DFT results

optB88-vdW//rev-vdW-DF2 gives the breakup of surface-bound CH₃C into surface-bound CH₂C and H fragments on (021)-oriented, Si-terminated C49 TiSi₂ (crystal axes chosen so that a < c < b) (remark: not checked against measurements) a reaction energy for separately adsorbed reactants and products of 0.36 eV.